Calculated properties

* RuAl3 (P-3m1): M06-SX computed band-gap energy 0.00 eV
* TaRbF6 (Fm-3m), +3% [111] uniaxial strain: vdW-DF-C09 computed band-gap energy 6.58 eV
* Mg2Sr3BaAs4 (Cm), +0.75% [001] uniaxial strain: r2SCAN meta-GGA computed band-gap energy 1.47 eV
* MgLaZnIn (F-43m): HSE06 hybrid DFT computed band-gap energy 0.00 eV
* CaFeOTe (P21/m), on the lattice of CaFeOSe: PBE0 computed band-gap energy 3.06 eV
* BiGa2Rh4Nb4Sb (I-4), at the lattice parameters of Nb4Co4Ga2BiSb: DFT (PBEsol) computed band-gap energy 0.33 eV
* TiVTaC3 (Imm2): HSE06 hybrid DFT computed band-gap energy 0.00 eV
* GaAuCaBa (R3m), at the lattice parameters of BaCaIrGa: HSE06 hybrid DFT computed band-gap energy 0.00 eV